Simulation summary

DFT-HSE06 predicts that Ca₂N₂Pt (space group I4/mmm, No. 139) has a calculated smallest direct gap of 1.32 eV. DFT-HSE06 predicts that NbO₈V₃ (space group P2/m, No. 10) has a calculated smallest direct gap of 1.93 eV, a mass per unit volume of 4.96 g/cc and an energy relative to competing phases of 28 meV per atom. DFT-HSE06 gives Ti2SnO6 (space group Pnnm) a calculated smallest direct gap of 3.48 eV and a calculated Eg^SOC of 3.48 eV. DFT-HSE06 gives AgK₅O₂Se (space group P4/mmm, No. 123) a calculated smallest direct gap of 2.90 eV. DFT-HSE06 gives Ga₂Te₃ (space group Cc, No. 9) a calculated smallest direct gap of 1.33 eV and a calculated Eg^SOC of 1.07 eV. Measurements on Ga2Te3 (defect zincblende, F-43m) find a band gap of 1.35 eV. DFT-HSE06 predicts that Bi₃O₂Se₃ (space group I4/mmm, No. 139) has a calculated smallest direct gap of 0.92 eV and a calculated Eg^SOC of 0.39 eV. DFT-HSE06 gives GaHSnSr (space group P3m1, No. 156) a calculated smallest direct gap of 1.28 eV. DFT-HSE06 gives AsCdK (space group P4/nmm, No. 129) a calculated smallest direct gap of 0.90 eV. DFT-HSE06 predicts that AsO₅V (space group P2₁/c, No. 14) has a calculated smallest direct gap of 4.00 eV. DFT-HSE06 predicts that CdMgTe₂ (space group P-4m2, No. 115) has a calculated smallest direct gap of 2.29 eV, a calculated Eg^SOC of 2.00 eV, a mass per unit volume of 4.70 g/cc and an energy relative to competing phases of 3 meV per atom. DFT-HSE06 gives NaInTe2 (space group I-42d) a calculated smallest direct gap of 2.10 eV and a calculated Eg^SOC of 1.88 eV. DFT-r2SCAN gives C₆CdCs₂FeN₆ (space group Fm-3m, No. 225) a calculated smallest direct gap of 4.73 eV.